Computed values

## AlN in the flat-layer P6_3/mmc-type hexagonal structure (planarity imposed), with Mg on 8.33% and Ti on 8.33% of cation sites, epitaxially strained to the (0001) plane of the wurtzite phase at +2% biaxial strain, single Al40Mg4Ti4N48 SQS
DFT (LDA) results
remark: not checked against measurements
film energy relative to the wurtzite-type film: 148.0 meV per formula unit

## Ca-substituted ZnO in the layered hexagonal phase, kept flat, with Ca at 25% cation-site occupancy, epitaxially strained to the (0001) plane of the wurtzite phase at +2% biaxial strain, single Zn36Ca12O48 SQS
DFT-PBEsol results
remark: not checked against measurements
film energy relative to the wurtzite-type film: 99.5 meV per formula unit

## AlN in the flat-layer P6_3/mmc-type hexagonal structure (planarity imposed), with Ca on 8.33% and Hf on 8.33% of cation sites, epitaxially strained to the (0001) plane of the wurtzite phase at -2% biaxial strain, single Al40Ca4Hf4N48 SQS
DFT (r2SCAN) results
remark: not checked against measurements
film energy relative to the wurtzite-type film: 514.4 meV per formula unit

## layered hexagonal (held flat) GaN with Mg on 16.7% of the cation sites and Ti on 16.7% of the cation sites, clamped to the wurtzite phase's (0001) plane at -2% biaxial strain, one quasi-random Ga32Mg8Ti8N48 cell
r2SCAN+rVV10 results
remark: not checked against measurements
film energy relative to the wurtzite-type film: 497.3 meV per formula unit

## Be-substituted ZnO in the layered hexagonal phase, kept flat, with Be at 25% cation-site occupancy, epitaxially strained to the (0001) plane of the wurtzite phase at -2% biaxial strain, single Zn36Be12O48 SQS
DFT (r2SCAN) results
remark: not checked against measurements
film energy relative to the wurtzite-type film: 271.4 meV per formula unit

## AlN in the flat-layer P6_3/mmc-type hexagonal structure (planarity imposed), with Ca on 16.7% and Ti on 16.7% of cation sites, epitaxially strained to the (0001) plane of the wurtzite phase at -2% biaxial strain, single Al32Ca8Ti8N48 SQS
DFT (LDA) results
remark: not checked against measurements
film energy relative to the wurtzite-type film: 431.6 meV per formula unit

## layered hexagonal (held flat) AlN with Ca on 16.7% of the cation sites and Si on 16.7% of the cation sites, clamped to the wurtzite phase's (0001) plane at -2% biaxial strain, one quasi-random Al32Ca8Si8N48 cell
DFT (LDA) results
remark: not checked against measurements
film energy relative to the wurtzite-type film: 553.8 meV per formula unit

## GaN in the flat-layer P6_3/mmc-type hexagonal structure (planarity imposed), with Ca on 16.7% and Si on 16.7% of cation sites, epitaxially strained to the (0001) plane of the wurtzite phase at +2% biaxial strain, single Ga32Ca8Si8N48 SQS
DFT (LDA) results
remark: not checked against measurements
film energy relative to the wurtzite-type film: 406.3 meV per formula unit